DFT results

Q: What does r²SCAN+rVV10 give for Ag2BiIO6 in #146?
A: The mass per unit volume is 7.86 g/cm3, the energy relative to competing phases is 52 meV per atom and the cohesive energy is 3.29 eV/atom.

Task: estimate the PBEsol+DMFT at 600 K with a fixed double counting, paramagnetic result for Zn5Cr2N7 in #9 (double counting: fixed, bands: pbesol, kelvin: 600).
Answer: paramagnetic DMFT band gap 0.0 eV, correlation-induced mass enhancement calculated with DMFT 1.40, coefficient of the T-linear electronic heat capacity per formula unit in DMFT 34.2 mJ/(mol K²), maximum single-axis long-lived local moment of the paramagnetic phase from DMFT 0.60 μB and largest single-axis instantaneous local moment from dynamical mean-field theory 1.84 μB

Task: estimate the HSE06 result for BaAcTiS4 in #129.
Answer: E_f -2.1 eV/atom

Task: estimate the r2SCAN result for Y4Mn3Co3Al2 in #12.
Answer: E_f -0.2 eV/atom